DFT results

Crystal  System  Theory  Remark  Result
gaseous ClF⁺  doublet, cation of: chlorine monofluoride  ωB97X-D3(BJ)  -  distance between Cl and F 1.525 angstrom
W(110) (clean surface)  tricarbonyl(cycloheptatriene)molybdenum adsorbed on a full inhibitor layer of (dimethylamino)trimethylsilane (bound by SiMe3(NMe2) → SiC5H14N* + ½ H2; 2.0 per nm²), 1.48 nm² surface unit cell  optB88-vdW//r2SCAN+rVV10  not checked against measurements  molecular adsorption energy (negative if bound) -0.80 eV
an isolated pair of neutral Al and Te atoms  lowest electronic state found, spin-unrestricted  scalar-relativistic r2SCAN  -  2M_S at R = 0.2 Å 1; 2M_S at R = 0.25 Å 1; 2M_S at R = 0.3 Å 1; 2M_S at R = 0.35 Å 1; 2M_S at R = 0.4 Å 3; 2M_S at R = 0.45 Å 3
HfO$_{2}$ in non-crystalline form  one Ar atom, transition state at a single cell's bottleneck: centre to nearest atom of the empty glass 1.43 Å, ring composition 5 Hf and 5 O, shortest guest–glass separation Ar···O 2.46 Å  r2SCAN+rVV10  a learned potential made the glass; bonds of the glass change  net atomic charge on Ar (Bader) -0.02 e; maximum displacement magnitude among the glass matrix atoms 1.61 angstrom; strain energy of the glass network 3.57 eV; strain energy still stored in the matrix after removal of the gas species 2.22 eV
single I dopant replacing a host atom 1.8 Å under the Ir(100) surface  relaxed I position: off-site  BEEF-vdW on rescaled rev-vdW-DF2 geometries  the same calculation in rev-vdW-DF2 missed its lab check on pure metals; the real surface reconstructs, unlike this one; metastable, as the impurity lies over 1 eV lower away from the site  substitution energy ΔE$_{sub}$ (I source: HI gas minus 0.5 H$_{2}$, Ir sink: solid Ir) 3.69 eV; ΔE$_{seg}$ (this site minus the equivalent site at 3.8 Å depth) -0.78 eV
am-Ga$_{2}$O$_{3}$  O atom (neighbours Ga at 1.86 Å (which has 4 O), Ga at 1.88 Å (4 O), Ga at 1.92 Å (2 O); 2.72 Å from the defect) at an O vacancy holding one H (charge 0; as H on metal; the missing O was bonded to 2 Ga; nearest metals Ga at 1.2 Å, Ga at 2.2 Å, Ga at 3.2 Å, Ga at 3.5 Å and Ga at 3.5 Å)  r2SCAN  not checked against measurements; a learned potential made the glass; this form is never the stable one in HSE06  oxygen-17 isotropic hyperfine coupling (HFC) -52.9 MHz; oxygen-17 principal hyperfine parameter A of smallest magnitude -47.5 MHz; intermediate-magnitude principal component of the oxygen-17 hyperfine interaction -47.8 MHz; largest-magnitude principal component of the oxygen-17 hyperfine interaction -63.2 MHz
gas-phase reaction Sc(Me-amd)3 → Sc(CH3NC(CH3)NCH2)(Me-amd) + HMe-amd  HMe-amd: N,N'-dimethylacetamidine, Me-amd: N,N'-dimethylacetamidinate  RPBE//PBE0-D3(BJ)  the same calculation in ωB97M-V missed its lab check on main-group barriers; the saddle lies below the separated products; a bond opens before this saddle, over an unknown barrier  enthalpy of activation at 298 K for a single step 179.3 kJ/mol
gaseous InBr3⁻  doublet, anion of: indium tribromide  ωB97X-D3(BJ)  -  center–ligand internuclear distance R(In–Br) 2.567 angstrom; smallest angle between two In–Br bonds at the same In atom 107 deg; largest bromine–indium–bromine bond angle 108 deg